Crystal & Symmetry & Case & Method & Result \\
\hline
LiHf3As4 & Pm-3m & - & r2SCAN meta-GGA & K0 114 GPa \\
Sr2ScGaO5 & Ima2 & - & HSE06 hybrid DFT & calculated E_gap 4.48 eV \\
LaRh3 & P63/mmc & (0001) surface & r2SCAN meta-GGA & surface energy σ 1.50 J m-2 \\
SrCa2O3 & P-3m1 & interstitial P & the study of a defect (r²SCAN, against HSE06's band edges) & defect formation energy at mid-gap under the most favorable growth conditions 5.36 eV; formation energy of the interstitial with the Fermi level at midgap, referenced to the pure element 4.50 eV \\
thortveitite-type Mg2As2O7 & C2/m & - & r2SCAN meta-GGA & calculated lowest direct bandgap 4.31 eV \\
La2Cu2Al & Immm & - & r²SCAN+rVV10 & modulus of rigidity 17 GPa; Young's modulus E 46 GPa \\
Ca2Pd6Sb & R-3m & - & r2SCAN meta-GGA & E_f -0.68 eV per atom \\
Zr4Zn2O(31-1) & C2/m & - & r2SCAN meta-GGA & r2SCAN molecular adsorption energy of H2 -0.46 eV \\
Th5Sn3 & P6_3/mcm & - & r²SCAN+rVV10 & K0 78 GPa \\
NaInAl2Te4 & I422 & - & r²SCAN+rVV10 & K0 27 GPa \\
YAlSi(110) & I4_1md & - & r²SCAN+rVV10 & surface energy σ 1.31 J m-2 \\
stannite Cu2CdSiTe4 & I-42m & - & a search for surface states (r²SCAN) & calculated extent of unoccupied surface states into the band gap 0.00 eV; calculated extent of occupied surface states into the band gap 0.00 eV; calculated total extent of surface states into the band gap 0.00 eV \\
Si31O60(PO4) & C2 & - & r2SCAN meta-GGA & E_f -2.95 eV per atom \\
TlY(BO3)2 & R-3 & - & HSE06 hybrid DFT & calculated E_gap 4.03 eV \\
Ba5V3O12F(0001) & P6_3/m & - & band alignment in G0W0 (on r²SCAN's bands) & ionisation energy of the most stable surface (G₀W₀) 6.92 eV; electron affinity χ of the lowest-energy surface from G_0W_0 0.30 eV \\
Ca2BN2F(210) & Pnma & - & r2SCAN meta-GGA & ionization energy 4.34 eV \\